{"compound": "HfNi15Zn4", "space_group": "P4/mmm", "method": "DFT-r2SCAN", "average Bader volume per Hf atom [Å³]": 11.7, "average Bader volume per Ni atom [Å³]": 11.5, "average Bader volume per Zn atom [Å³]": 10.5}